{"compound": "FeMn3Ni3", "space_group": "R3m", "method": "DFT-PBEsol", "ΔHf [eV atom⁻¹]": 0.01}